compound & symmetry & theory & result \\
\hline
monoclinic Cl4 Ho1 Na1 & P2/c & r2SCAN+rVV10 & electron DOS effective mass 2.7 m0; Nc at 300 K 1.1e+20 per cm³; energy difference between the first and second conduction bands 0.00 eV; effective mass of holes 5.1 m0; effective hole mass for density of states calculations 8.2 m0; effective valence band density of states (300 K) 5.9e+20 per cm³ \\
cubic Ba2 Mn1 O6 Po1 & Fm-3m & r2SCAN+U & electron DOS effective mass 2.5 m0; Nc at 300 K 1e+20 per cm³; energy separation to the next conduction band of the same spin 0.00 eV; effective mass of holes 0.18 m0; effective hole mass for density of states calculations 0.36 m0; effective valence band density of states (300 K) 5.5e+18 per cm³ \\
LiIrPbH6 & F-43m & DFT (r2SCAN) & electron DOS effective mass 1.0 m0; Nc at 300 K 2.6e+19 per cm³; energy difference between the first and second conduction bands 3.24 eV; effective mass of holes 1.7 m0; effective hole mass for density of states calculations 6.4 m0; effective valence band density of states (300 K) 4e+20 per cm³ \\
trigonal As2 Pd3 S8 & P-3m1 & r2SCAN+rVV10 & electron DOS effective mass 0.81 m0; Nc at 300 K 1.8e+19 per cm³; energy difference between the first and second conduction bands 0.85 eV; effective mass of holes 1.6 m0; effective hole mass for density of states calculations 2.8 m0; effective valence band density of states (300 K) 1.1e+20 per cm³ \\
CsRbV2Cl8 & R-3 & r2SCAN+U+rVV10 & electron DOS effective mass 11 m0; Nc at 300 K 8.9e+20 per cm³; energy separation to the next conduction band of the same spin 0.00 eV; exchange splitting between the conduction band minima of the two spin channels 0.89 eV; effective mass of holes 13 m0; effective hole mass for density of states calculations 10 m0 \\
K2Sn2Ge2O7 & P-3m1 & DFT (r2SCAN) & electron DOS effective mass 0.98 m0; Nc at 300 K 2.4e+19 per cm³; energy difference between the first and second conduction bands 2.08 eV; effective mass of holes 1.9 m0; effective hole mass for density of states calculations 2.3 m0; effective valence band density of states (300 K) 8.7e+19 per cm³ \\
triclinic C8H20N6NiS2 & P-1 & r2SCAN+rVV10 & electron DOS effective mass 7.4 m0; Nc at 300 K 5.1e+20 per cm³; energy difference between the first and second conduction bands 1.81 eV; effective mass of holes 19 m0; effective hole mass for density of states calculations 15 m0; effective valence band density of states (300 K) 1.4e+21 per cm³ \\
Ba2CeTa2N6 & I4/mmm & DFT (r2SCAN) & electron DOS effective mass 6.8 m0; Nc at 300 K 4.4e+20 per cm³; energy difference between the first and second conduction bands 0.19 eV; effective mass of holes 1.2 m0; effective hole mass for density of states calculations 5.3 m0; effective valence band density of states (300 K) 3.1e+20 per cm³ \\
monoclinic C3 La2 N6 & C2/m & DFT (r2SCAN) & electron DOS effective mass 2.0 m0; Nc at 300 K 6.9e+19 per cm³; energy difference between the first and second conduction bands 0.70 eV; effective mass of holes 3.4 m0; effective hole mass for density of states calculations 9.7 m0; effective valence band density of states (300 K) 7.6e+20 per cm³ \\
monoclinic Bi2 Fe1 Ga1 O6 & Cm & r2SCAN+U & electron DOS effective mass 0.42 m0; Nc at 300 K 6.7e+18 per cm³; energy separation to the next conduction band of the same spin 0.35 eV; effective mass of holes 1.3 m0; effective hole mass for density of states calculations 1.7 m0; effective valence band density of states (300 K) 5.8e+19 per cm³ \\
monoclinic Re4 Si7 & Cm & DFT (r2SCAN) & electron DOS effective mass 0.88 m0; Nc at 300 K 2.1e+19 per cm³; energy difference between the first and second conduction bands 0.31 eV; effective mass of holes 0.34 m0; effective hole mass for density of states calculations 0.93 m0; effective valence band density of states (300 K) 2.2e+19 per cm³ \\
Cs2FeSnBr6 & Immm & r2SCAN+U+rVV10 & electron DOS effective mass 1.6 m0; Nc at 300 K 5.2e+19 per cm³; energy separation to the next conduction band of the same spin 0.12 eV; effective mass of holes 1.0 m0; effective hole mass for density of states calculations 2.1 m0; effective valence band density of states (300 K) 7.4e+19 per cm³ \\